First-principles data

| Crystal | Symmetry | Case | Functional | Remark | Result |
|---|---|---|---|---|---|
| CrB-type NiB(010)/cubic SrSe(100) junction | - | - | r2SCAN+rVV10 | this method failed a lab check: work of separation | work of separation 0.808 J/m² |
| trigonal Ag2BaS2(0001)/cubic InP(111)A junction, coincidence cell 2 | - | - | r2SCAN+rVV10 with HSE06 band edges | - | valence offset (film less substrate) -0.472 eV; conduction offset (film less substrate) 0.133 eV |
| Cu(001) on AlF3(01−12) (rhombohedral trifluoride structure) | - | - | r2SCAN+rVV10 with HSE06 band edges | - | electron barrier 1.97 eV |
| orthorhombic HfGeTe4(010)/cubic Si(110) junction | - | - | r2SCAN+rVV10 with HSE06 band edges | - | valence offset (film less substrate) 0.168 eV; conduction offset (film less substrate) -0.296 eV |
| orthorhombic SiSe2(010)/cubic InP(110) junction, coincidence cell 2 | - | - | r2SCAN+rVV10 with HSE06 band edges | - | valence offset (film less substrate) -0.850 eV; conduction offset (film less substrate) 0.425 eV |
| TiMo5 | C2/m | (20-1) surface | r2SCAN meta-GGA | - | surface energy 2.9 J/m2 |
| NiAs on GaAs(110) | - | - | r2SCAN meta-GGA | - | interface energy 0.945 J/m² |
| Cu(001) coating on scheelite-structured HfGeO4(001) | - | - | r2SCAN+rVV10 with HSE06 band edges | - | electron barrier 1.72 eV |
| vertical BiOBr/ZrSe3 heterostructure of monolayers | - | - | r2SCAN+rVV10 with HSE06 band edges | this method failed a lab check: barrier for holes | hole barrier from the lower sheet into the upper 2.15 eV |
| cubic Ir3Ge7(100)/L-Mg2NF(001) junction | - | - | r2SCAN+rVV10 | - | shortest distance across 1.94 Å; interface dipole 1.52 eV |
| R3m GeTe(11-20) on R-3m RbErS2(10-14) | - | - | r2SCAN+rVV10 with HSE06 band edges | 4f levels left out | valence offset (film less substrate) 1.71 eV; conduction offset (film less substrate) -0.750 eV |
| cubic ZnSe(110)/hexagonal Si3N4(10-10) junction | - | - | r2SCAN+rVV10 with HSE06 band edges | - | valence offset (film less substrate) 0.846 eV; conduction offset (film less substrate) -2.60 eV |
| rhombohedral PdCoO2(0001)/fcc Pt(111) junction | - | - | r2SCAN+rVV10 | - | work of separation 4.70 J/m²; shortest distance across 2.76 Å; contact potential -1.23 eV |
| cubic YH2(110)/rhombohedral NaYS2(10-14) | - | - | r2SCAN+rVV10 with HSE06 band edges | this method failed a lab check: a barrier's change between two metals on one substrate | electron barrier 0.211 eV; hole barrier 2.97 eV |
| columbite CaNb2O6(010)/tetragonal ZrO2(100) junction, coincidence cell 2 | - | - | r2SCAN+rVV10 with HSE06 band edges | - | valence offset (film less substrate) -0.224 eV; conduction offset (film less substrate) -0.631 eV |
| D03 Fe3Si(111)/rhombohedral RbTmS2(0001) junction | - | - | r2SCAN+rVV10 | - | shortest distance across 3.73 Å; interface dipole 3.16 eV |
| hexagonal BN(0001)/trigonal Mg4Ta2O9(0001) junction | - | - | r2SCAN+rVV10 | - | work of separation 0.519 J/m²; shortest distance across 2.48 Å; interface dipole -0.620 eV |
| MoS2 on PtSTe | - | - | HSE06 with r2SCAN's spin-orbit shift | - | theoretical lower sheet's gap 1.23 eV; theoretical upper sheet's gap 2.07 eV |
| cubic V3Sb(110)/tetragonal TiAl(101) junction | - | - | r2SCAN+rVV10 | - | work of separation 4.12 J/m²; shortest distance across 2.30 Å; contact potential -0.565 eV |
| hexagonal Ta5N6(10-10)/fcc Cu(110) junction, coincidence cell 4 | - | - | r2SCAN+rVV10 | - | work of separation 3.29 J/m²; shortest distance across 2.00 Å; contact potential -0.503 eV |
| LuNb deposited on a-Al2O3 | - | - | r2SCAN meta-GGA | a learned potential made the glass | work function of the parted electrode 2.97 eV; unrelaxed work of separation 3.79 J/m² |
| orthorhombic HfSi(210)/anti-Ruddlesden-Popper Ca4P2O(001) junction | - | - | r2SCAN+rVV10 | - | shortest distance across 2.56 Å; interface dipole 1.71 eV |
| B1 KI(100)/post-perovskite CaPtO3(110) junction | - | - | r2SCAN+rVV10 | - | work of separation 0.637 J/m²; shortest distance across 2.61 Å; interface dipole -0.362 eV |
| P42/mnm MgH2(101) on P21 Te2O5(001), fit 2 | - | - | r2SCAN+rVV10 | - | work of separation 1.17 J/m²; shortest distance across 2.01 Å; interface dipole -0.979 eV |